First-principles data

Within r²SCAN on HSE06 geometries, a magnesium-for-gallium substitution complexed with a missing phosphorus atom in cubic GaP (charge -1, spin 1/2, about Cs symmetry, nucleus: P with 4 Ga at 2.35 to 2.38 Å, 2.38 Å from the atom with the most spin, mean of 2 alike) (remark: the isotropic part lacks core polarization) is found to have a ³¹P Fermi contact hyperfine constant of 144 MHz and an anisotropic part of the ³¹P hyperfine tensor, (A∥ − a_iso)/2 of 19.0 MHz. Within DFT-HSE06, N on P's site next to P on In's site in zinc-blende InP [F-43m] (charge +1, spin 1/2, about C3v symmetry, nucleus: P with 1 P at 2.26 Å and 3 In at 2.61 to 2.65 Å, 4.57 Å from the atom with the most spin, mean of 3 alike) (remark: this charge is never the stable one; the isotropic part lacks core polarization) is found to have a ³¹P Fermi contact hyperfine constant of 5.28 MHz and an anisotropic part of the ³¹P hyperfine tensor, (A∥ − a_iso)/2 of 3.62 MHz. P on Si's site next to Si on Hf's site in HfSiO4 [I41/amd] (charge 0, spin 1/2, about C1 symmetry, nucleus: P with 4 O at 1.50 to 1.57 Å, part of the defect, 3.39 Å from the atom with the most spin) was studied in DD-PBE0 on HSE06 geometries (remark: the isotropic part lacks core polarization), where its ³¹P Fermi contact hyperfine constant equals -0.19 MHz and its anisotropic part of the ³¹P hyperfine tensor, (A∥ − a_iso)/2 equals 1.90 MHz. Mg on Si's site next to P on Si's site in 4H-SiC [P63mc] (4H polytype, charge +1, spin 1, on the quasi-cubic site of Si and the quasi-cubic site of Si, about C1 symmetry, nucleus: P with 4 C at 1.75 to 1.83 Å, part of the defect, 3.79 Å from the atom with the most spin) was studied in PBEsol on HSE06 geometries (remark: the isotropic part lacks core polarization; in a test radical the isotropic part was over 25% off the all-electron value), where its ³¹P Fermi contact hyperfine constant equals -3.64 MHz and its anisotropic part of the ³¹P hyperfine tensor, (A∥ − a_iso)/2 equals 0.35 MHz. A phosphorus-for-germanium substitution complexed with a phosphorus-for-silicon substitution in zincblende Si₀.₅Ge₀.₅ (an ordered alloy, charge +1, spin 1/2, about C3v symmetry, nucleus: P with 3 Si at 2.30 Å, part of the defect, 2.68 Å from the atom with the most spin) was studied in DD-PBE0 on HSE06 geometries (remark: the isotropic part lacks core polarization), where its ³¹P Fermi contact hyperfine constant equals 778 MHz and its anisotropic part of the ³¹P hyperfine tensor, (A∥ − a_iso)/2 equals 83.2 MHz.